optB86b-vdW on r2SCAN geometries predicts that Co_{i} diffusion in Hf (P63/mmc, hexagonal) (remark: the same calculation in r2SCAN missed its lab check; a lower path may be missing) has an energy of the highest saddle above the substitutional guest of 0.59 eV.

PBEsol on r2SCAN geometries predicts that Co_{i} diffusion in W (Pm-3n, cubic) (remark: the same calculation in r2SCAN missed its lab check) has an energy of the highest saddle above the substitutional guest of 4.65 eV.